We ran r2SCAN meta-GGA on NbRuB [Pmma] and found that its magnetization M is 0.0 Bohr magnetons per atom.
When Al5NbTi2 [I4/mmm, No. 139] is calculated with r2SCAN meta-GGA, the magnetization M is 0.0 Bohr magnetons per atom.
We ran r2SCAN meta-GGA on PbZr2Si3 [Pmmn, No. 59] and found that its magnetization M is 0.0 Bohr magnetons per atom.
When Sr2GeS4 [P21, No. 4] is calculated with r2SCAN meta-GGA, the magnetization M is 0.0 Bohr magnetons per atom.
When IrSc3O6 [R-3, No. 148] is calculated with r2SCAN meta-GGA, the magnetization M is 0.0 Bohr magnetons per atom.
We ran HSE06 hybrid DFT on KBrO4 (potassium perbromate) [Pnma, No. 62] and found that its magnetization M is 0.0 Bohr magnetons per atom.
We ran r2SCAN+D4 on Ge4SeS3 [P-1] and found that its magnetization M is 0.0 Bohr magnetons per atom.
When Ag2HgSnTeS3 [Cm] is calculated with r2SCAN meta-GGA, the magnetization M is 0.0 Bohr magnetons per atom.
We ran r2SCAN+rVV10 on In4SbP3 [P-43m, No. 215] and found that its magnetization M is 0.0 Bohr magnetons per atom.
When hexagonal Al4SiC4 is calculated with HSE06 hybrid DFT, the magnetization M is 0.0 Bohr magnetons per atom.
When V2Cu5O10 [P-1, No. 2] is calculated with r2SCAN+U, the magnetization M is 0.0 Bohr magnetons per atom.
We ran r2SCAN+rVV10 on Ag2PbTe2S [Cmc21] and found that its magnetization M is 0.0 Bohr magnetons per atom.
When InSbTe3 [R3m, No. 160] is calculated with HSEsol, the magnetization M is 0.0 Bohr magnetons per atom.
We ran HSEsol on Mg2Si2As3P [C2, No. 5] and found that its magnetization M is 0.0 Bohr magnetons per atom.
When baddeleyite-type lutetium oxyfluoride is calculated with r2SCAN meta-GGA, the magnetization M is 0.0 Bohr magnetons per atom.
We ran r2SCAN+rVV10 on PaC (protactinium monocarbide) [Fm-3m, No. 225] and found that its magnetization M is 0.0 Bohr magnetons per atom.
We ran PBE0 on NaInW2O8 (sodium indium tungstate) [P2/c, No. 13] and found that its magnetization M is 0.0 Bohr magnetons per atom.
We ran r2SCAN+rVV10 on TlHfSe2 [R-3m] and found that its magnetization M is 0.0 Bohr magnetons per atom.
When TeSeO4 [Ima2, No. 46] is calculated with HSE06 hybrid DFT, the magnetization M is 0.0 Bohr magnetons per atom.
When SnHgCu2Te3S [Cm, No. 8] is calculated with r2SCAN+rVV10, the magnetization M is 0.0 Bohr magnetons per atom.
We ran r2SCAN meta-GGA on Sn3Cd2O8 [P4332, No. 212] and found that its magnetization M is 0.0 Bohr magnetons per atom.
When Sc3InS6 [C2/c] is calculated with r2SCAN+rVV10, the magnetization M is 0.0 Bohr magnetons per atom.
We ran r2SCAN+rVV10 on InAg2BSe4 [P1, No. 1] and found that its magnetization M is 0.0 Bohr magnetons per atom.
When BiNiO3 [P21/c] is calculated with r2SCAN+rVV10 (remark: the magnetic order is undecided), the magnetization M is 0.2 Bohr magnetons per atom.
We ran HSE06 hybrid DFT on Ca3V2O8 [Cmce] and found that its magnetization M is 0.0 Bohr magnetons per atom.
We ran r2SCAN meta-GGA on MgAg2SiSe3S [Cm, No. 8] and found that its magnetization M is 0.0 Bohr magnetons per atom.
When InTa4C2 [Cmcm, No. 63] is calculated with r2SCAN meta-GGA, the magnetization M is 0.0 Bohr magnetons per atom.
When HfSbTe [C2/m, No. 12] is calculated with r2SCAN meta-GGA, the magnetization M is 0.0 Bohr magnetons per atom.
We ran r2SCAN+rVV10 on Al2Pt7Y [I4/mmm, No. 139] and found that its magnetization M is 0.0 Bohr magnetons per atom.
When Au5Ca4Ge3 [P-6m2, No. 187] is calculated with r2SCAN meta-GGA, the magnetization M is 0.0 Bohr magnetons per atom.
We ran r2SCAN+D4 on Ge2Se3 [R-3m, No. 166] and found that its magnetization M is 0.0 Bohr magnetons per atom.
When InNaTe2 [Ibam, No. 72] is calculated with HSE06 hybrid DFT, the magnetization M is 0.0 Bohr magnetons per atom.